Computed values

GGA-PBE predicts that a two-dimensional structure of Pt₃S₃TeSe₂ has a formation enthalpy of -0.34 eV atom⁻¹. GGA-PBEsol gives the (100) facet of In₃P₂Sb (space group I4̄m2, tetragonal) (4.3 Å film) a CBM depth below vacuum of 3.74 eV. r²SCAN gives PdPt7Ge4Si4 (space group Cm) (remark: doubtful: it includes the strain energy of another functional's geometry) a mixing enthalpy with respect to Cm Pd₂GeSi and Cm Pt₂GeSi of -11.49 meV per atom. GGA-PBE predicts that the (001) facet of GaAu (space group Pnma, orthorhombic) (9.5 Å film) (remark: doubtful: it includes the strain energy of another functional's geometry) has a surface formation energy of 0.84 J/m^2. GGA-PBE gives the (100) facet of AuLiO (space group I4/mmm, tetragonal) (9.2 Å film) an average nearest-neighbor distance of 1.985 Å, a distance between the top and bottom atomic planes of the slab of 8.109 Å and a shortest interatomic distance of 1.847 Å. revPBE predicts that the (100) facet of WAs₂ (space group C2/m, monoclinic) (16.0 Å film) has an electronic density of states near the Fermi level (within about 0.2 eV) of 0.588 states/eV per atom. MACE-MPA-0+D3(BJ) (machine-learned potential) predicts that In substituting for Al in GaAlP2 (space group P-4m2) (1 in 8) has an energy of substitution of 0.99 eV. GGA-PBEsol predicts that the (110) facet of CuPtO₂ (space group Pmna, orthorhombic) (9.9 Å film) has an average nearest-neighbor distance of 1.934 Å, a distance between the top and bottom atomic planes of the slab of 8.136 Å and a shortest interatomic distance of 1.847 Å. vdW-DF predicts that the (110) facet of B2 FeCo (5.9 Å film) has an electronic density of states near the Fermi level (within about 0.2 eV) of 0.792 states/eV per atom, a spin polarization around the Fermi energy of -56.10 % and a maximum local spin moment of 2.949 μB. TPSS gives Ru7Au (space group Pmm2) (far pair) (remark: doubtful: it includes the strain energy of another functional's geometry) an E(pair) − E(isolated defects) of 0.252 eV. PBE+D3(BJ) gives a sheet of 3R-WS2 (space group R3m) (2 layers) a hole conductivity effective mass (directional harmonic mean) of 0.878 m_0. GGA-PBEsol predicts that the (112̄0) facet of MoWC (space group P3m1, trigonal) (6.1 Å film) has an average nearest-neighbor distance of 2.061 Å, a distance between the top and bottom atomic planes of the slab of 4.760 Å and a shortest interatomic distance of 2.017 Å. GGA-PBEsol gives a (100) film of BaHCl (about 9 Å thick, with Ca for the outermost Ba) a CBM depth below vacuum of 2.15 eV. MACE-MPA-0 (machine-learned potential) predicts that an yttrium dopant on a hafnium site (Y_Hf) in SnHfO₄ (space group Cmmm, orthorhombic) (1 in 4) has an energy of substitution of 2.36 eV. LDA predicts that Pb substituting for Zr in HfZrN2 (space group R-3m) (1 in 7) (remark: doubtful: it includes the strain energy of another functional's geometry) has an energy of substitution of 7.18 eV. GGA-PBE predicts that the (112̄0) facet of GaInAsSb (space group R3m, rhombohedral) (4.4 Å film) has a VBM depth below vacuum of 5.03 eV.